Simulation summary

Calculations on monoclinic tungsten niobium vanadium oxide (WNb2VO8) (Pm) (-3% uniaxial strain parallel to [100]) with DFT (PBEsol) yield an atomic volume of 11.0 Å³/atom. With DFT (PBEsol), we obtain for HfW2TiO8 (Pm) (-3% uniaxial strain along [010]) an atomic volume of 11.1 Å³/atom. Calculations on rhombohedral magnesium scandium aluminum oxide (MgScAlO4) (R3m) with PBE0 yield a calculated bandgap of 6.61 eV. Calculations on trigonal WTeSO9 (P3m1) with DFT (PBE) yield a formation energy per atom of -0.93 eV atom⁻¹. Calculations on tetragonal lithium tantalum niobium oxide (Li2TaNbO6) (P4/m) with DFT (PBE) yield a formation energy per atom of -2.55 eV atom⁻¹. Calculations on rhombohedral Pt-Zn-Sn compound Pt3Zn3Sn2 (R3m) with DFT (PBEsol) yield a formation energy per atom of -0.20 eV atom⁻¹. Calculations on monoclinic Sn2GeSi3N8 (Pm) (biaxially strained by +3.6% in the (001) plane) with DFT (PBEsol) yield an atomic volume of 13.0 Å³/atom. Calculations on hexagonal scandium gallium oxide (ScGaO3) (P63/mmc) with DFT (PBE) yield an atomic volume of 11.4 Å³/atom. Calculations on monoclinic TeSe5 (C2) with PBE+D3(BJ) yield a formation energy per atom of 0.00 eV atom⁻¹. Calculations on α-BiB3O6 (C2) with PET-MAD-S 1.6 (machine-learned potential) (remark: doubtful: it relaxed to a cell whose proportions differ from the given one's by over 8%) yield a softest optical mode frequency at q = 0 (negative if unstable) of 133.9 cm^-1. Calculations on trigonal Ga2TeSe (P-3m1) with PBE+D3(BJ) yield a bulk modulus of 29 GPa. Calculations on tetragonal Mn-Co-Pd compound Mn2CoPd (P4/mmm) with DFT (PBEsol) yield a softest optical mode frequency at q = 0 (negative if unstable) of 161.3 cm^-1. Calculations on InGa3P2As2 (Pmm2) (+1% biaxial strain in the (001) plane) with MACE-MPA-0 (machine-learned potential) yield a strain-induced change in total energy of 1.343 meV per atom and a mean in-plane stress σ_∥ (positive = tensile) of 0.887 GPa. With Tersoff (force field), we obtain for rhombohedral Ge5Si3 (R3m) (biaxially strained by +3% in the (0001) plane) an atomic volume of 22.6 Å³/atom. Calculations on orthorhombic magnesium zinc oxide (Mg2Zn3O5) (Imm2) (biaxially strained by -2.25% in the (001) plane) with DFT (PBEsol) yield a distance from Mg to its farthest first-shell neighbor of 1.964 angstrom and a (001) out-of-plane strain of 3.380 %. With DFT (PBEsol), we obtain for trigonal Re-Cr compound Re2Cr (P-3m1) (biaxially strained by -2.4% in the (10-10) plane) an electronic DOS in a window of about ±0.2 eV centered on the Fermi energy of 1.108 states/eV per atom, a strain-induced change in total energy of 29.83 meV per atom and a mean in-plane stress σ_∥ (positive = tensile) of -14.99 GPa. Calculations on trigonal indium gallium nitride (InGaN2) (P3m1) with PET-OMAD-S (machine-learned potential) (remark: without LO-TO splitting) yield a highest phonon wavenumber at q = 0 (without LO–TO splitting) of 640 cm^-1. With DFT (PBEsol), we obtain for rhombohedral Cd5LiO3F5 (R3m) (biaxially strained by -1% in the (0001) plane) a (0001) out-of-plane strain of 1.127 %. Calculations on Nb3WO8 (Cmmm) with DFT-LDA yield an atomic volume of 11.3 Å³/atom. Calculations on monoclinic Ge4S2SeTe (Pm) with optB86b-vdW yield an atomic volume of 23.5 Å³/atom. Calculations on trigonal InBP2 (P3m1) with DFT-LDA yield an atomic volume of 17.3 Å³/atom. With MACE-MPA-0 (machine-learned potential), we obtain for Pt5AgCu3Al3 (P2/m) (-1% biaxial strain in the (100) plane) a strain-induced change in total energy of 2.555 meV per atom and a mean in-plane stress σ_∥ (positive = tensile) of -2.892 GPa. With DFT-LDA, we obtain for cubic potassium calcium fluoride (KCaF3) (Pm-3m) a calculated minimum direct band gap of 6.386 eV. As measured, KCaF3 (Pnma) has a band gap of 10.86 eV. With DFT (PBE), we obtain for Mg10RhNi3 (P63/mmc) a formation energy per atom of -0.17 eV atom⁻¹. With DFT (PBE), we obtain for GaAlN2 (P-6m2) a softest optical mode frequency at q = 0 (negative if unstable) of -322.4 cm^-1. Calculations on orthorhombic Zr2GeSiO8 (Pmmm) with DFT-LDA (remark: doubtful: it includes the strain energy of another functional's geometry) yield a formation energy per atom of -2.96 eV atom⁻¹. Calculations on cubic tantalum molybdenum carbide (Ta3MoC4) (Pm-3m) with AM05 yield an electronic DOS in a window of about ±0.2 eV centered on the Fermi energy of 0.391 states/eV per atom, a Voigt–Reuss–Hill shear modulus of 227.3 GPa, an E_VRH of 560.7 GPa, a c11 of 789.2 GPa, a c12 of 131.1 GPa and a c44 of 176.8 GPa. With DFT (PBE), we obtain for wurtzite GaN (P63mc) (on the lattice of AlN) a softest optical mode frequency at q = 0 (negative if unstable) of 130.4 cm^-1, a direction-averaged optical dielectric constant of 5.458, a mean long-wavelength refractive index of 2.336 and a birefringence Δn (n_e − n_o) of 0.021. Measurements on unstrained GaN (P63mc) find an electronic permittivity of 5.3 and a refractive index of 2.5 (298 K). Calculations on tetragonal GaAgSeTe (P4/mmm) with DFT (PBE) yield a formation energy per atom of -0.17 eV atom⁻¹. With DFT (PBE), we obtain for monoclinic Co-Au-Cu-Sn compound CoAuCu2Sn4 (P2/m) (remark: doubtful: it includes the strain energy of another functional's geometry) a formation energy per atom of -0.03 eV atom⁻¹. Calculations on trigonal yttrium lutetium oxide (YLuO3) (P-3m1) with SevenNet-0 (machine-learned potential) yield a Voigt–Reuss–Hill shear modulus of 40.17 GPa, an E_VRH of 110.9 GPa, a c11 of 248.3 GPa, a c12 of 148.8 GPa, a c13 of 108.2 GPa and a c33 of 187.0 GPa. Calculations on hexagonal TiCo6SiGe5 (P6mm) (+1.5% uniaxial strain parallel to [0001]) with DFT (PBEsol) yield an electronic DOS in a window of about ±0.4 eV centered on the Fermi energy of 0.800 states/eV per atom, a spin polarization ratio near the Fermi energy of -0.66 %, a largest single-site spin moment (m_max) of 0.246 μB, a strain-induced change in total energy of 2.867 meV per atom and an axial stress under uniaxial loading (tensile positive) of 5.184 GPa.